Computed values

At the PBEsol (partly with r²SCAN force constants) + Boltzmann transport (3- and 4-phonon and isotope scattering) level, 3C-SiC in F-43m (remark: only informally compared with measurements) shows a lattice contribution to thermal conductivity at 300 K including boundary scattering with L_b = 20 nm of 37.4 W/mK, a lattice contribution to thermal conductivity at 300 K including boundary scattering with L_b = 100 nm of 113 W/mK and a lattice contribution to thermal conductivity at 300 K including boundary scattering with L_b = 1000 nm of 278 W/mK.